{"compound": "InScN₂", "space_group": "P3m1", "method": "DFT (PBEsol)", "remark": "doubtful: it includes the strain energy of another functional's geometry", "ΔE_f [eV atom⁻¹]": -0.9}
{"compound": "zirconium nitride", "space_group": "P6₃/mmc", "system": "P3̄m1 symmetry prior to optimization", "measured": "ZrN (Fm-3m): formation enthalpy = -365.5 kJ/mol (298 K)", "method": "PET-OMAD-S (machine-learned potential)", "ΔE_f [eV atom⁻¹]": -1.9}
{"compound": "ScGeSbTe₄", "space_group": "Cmme", "method": "PET-OMat-S (machine-learned potential)", "ΔE_f [eV atom⁻¹]": -0.4}
{"compound": "AuLi5Cl6", "space_group": "R3", "method": "DFT (PBE)", "ΔE_f [eV atom⁻¹]": -1.5}
{"compound": "GeSi3C3Sn", "space_group": "Cm", "method": "rSCAN", "remark": "doubtful: it includes the strain energy of another functional's geometry", "ΔE_f [eV atom⁻¹]": 0.5}
{"compound": "Sc2InAlN4", "space_group": "R-3m", "method": "DFT (PBEsol)", "ΔE_f [eV atom⁻¹]": -1.2}
{"compound": "AuSe2NbO7", "space_group": "Cmcm", "method": "MACE-MPA-0+D3(BJ) (machine-learned potential)", "ΔE_f [eV atom⁻¹]": -1.3}
{"compound": "technetium mononitride", "space_group": "Pm3̄m", "method": "PET-MAD-S 1.6 (machine-learned potential)", "ΔE_f [eV atom⁻¹]": -0.1}
{"compound": "Hf₃Mo₃C₂N₄", "space_group": "P3m1", "method": "DFT-LDA", "ΔE_f [eV atom⁻¹]": -0.9}
{"compound": "PZT 50/50", "space_group": "Fm3̄m", "method": "AM05", "remark": "doubtful: it includes the strain energy of another functional's geometry", "ΔE_f [eV atom⁻¹]": -2.5}
{"compound": "Ho2V6Ni6P7", "space_group": "P-6", "method": "DFT (PBE)", "ΔE_f [eV atom⁻¹]": -0.8}
{"compound": "WTiSi₂", "space_group": "Pmc2₁", "method": "DFT (PBEsol)", "ΔE_f [eV atom⁻¹]": -0.4}
{"compound": "Ag₄CrFe₃O₈", "space_group": "C2/m", "method": "PBE+U", "ΔE_f [eV atom⁻¹]": -1.2}
{"compound": "hP12-WB2", "space_group": "P63/mmc", "method": "SevenNet-0 (machine-learned potential)", "ΔE_f [eV atom⁻¹]": -0.4}
{"compound": "ThNiPb", "space_group": "P6̄2m", "method": "DFT (PBEsol)", "ΔE_f [eV atom⁻¹]": -0.4}
{"compound": "Mg₂Pt₃Zn", "space_group": "R3̄m", "method": "MACE-MPA-0 (machine-learned potential)", "ΔE_f [eV atom⁻¹]": -0.7}